With HSE06, intrinsic part, bands filled at 300 K, we obtain for TaCuSi in Pnma a σ_SH (HSE06) of -1448 ħ/e S/cm and a HSE06 spin Hall conductivity with spin polarization parallel to the spin current of 243 ħ/e S/cm.

With HSE06, intrinsic part, bands filled at 300 K, we obtain for orthorhombic NaPd2AuSi2 in Imma, orthorhombic a σ_SH (HSE06) of 44 ħ/e S/cm and a HSE06 spin Hall conductivity with spin polarization parallel to the spin current of 71 ħ/e S/cm.

Calculations on cubic Ca3Ir4Ge4 in I-43m, cubic with HSE06, intrinsic part, bands filled at 300 K yield a σ_SH (HSE06) of 786 ħ/e S/cm and a HSE06 spin Hall conductivity with spin polarization parallel to the spin current of 0 ħ/e S/cm.

With HSE06, intrinsic part, bands filled at 300 K, we obtain for WC-type zirconium monotelluride a σ_SH (HSE06) of -203 ħ/e S/cm and a HSE06 spin Hall conductivity with spin polarization parallel to the spin current of 58 ħ/e S/cm.